| Formula | Case | Method | Remark | Activation free energy at 25 °C (largest rise from the reactants or any earlier minimum) [kJ mol⁻¹] |
|---|---|---|---|---|
| the aqueous cleavage of the Si-O bond of SiF3-OSi(OSiH3)3 (a cluster model of SiO2) by HF with H3O⁺ | 3 further explicit waters, etchant at 1 mol/L, its parts already together, an alternative to the lowest path found, associative path | r2SCAN-D4/SMD//B3LYP-D4 | this method missed its lab check | 46.5 |
| aqueous cleavage of the Si-O bond of Si(CH3)-O at a corner of the cage Si4O6, whose other corners bear H (a cluster model of a low-k organosilicate) by water (helped by H3PO4) | explicit solvation by 3 further H2O, 1 mol dm⁻³ etchant, associative mechanism as an alternative to the lowest route found | LC-ωPBE-D3(BJ)/SMD//B3LYP-D4 | this method missed its lab check | 71.2 |